At the PBE0 level, a Cl substitutional on O complexed with a Si substitutional on Al (Cl_O–Si_Al) in α-Al₂O₃ (remark: some electrons of Si_Al(-2) may be the host's own) shows a binding energy (positive if they attract) (Cl_O(+1) + Si_Al(-2) → Cl_O–Si_Al(-1)) of 2.00 eV.

According to PBE0, a Sr substitutional on Hf complexed with a Sr substitutional on Hf (Sr_Hf–Sr_Hf) in polar orthorhombic HfO₂ (Pca2₁) (remark: the host may rearrange around Sr_Hf–Sr_Hf(+2); the host may rearrange around Sr_Hf(+1)) has a binding energy (positive if they attract) (Sr_Hf(+1) + Sr_Hf(+1) → Sr_Hf–Sr_Hf(+2)) of 0.12 eV.